Cu₅Pt₂₇(112) (space group I4/mmm)
functional: r²SCAN
surface energy γ: 1.7 J/m2

cubic HfO2 (space group Fm-3m), (111) surface
functional: r²SCAN
surface energy γ: 1.1 J/m2

Ag₂Au₄Pd₃(112̄1) (space group P31m)
functional: r²SCAN
surface energy γ: 1.1 J/m2

AsGa₅Ir₈Zn(113) (space group P4mm)
functional: r²SCAN
surface energy γ: 1.6 J/m2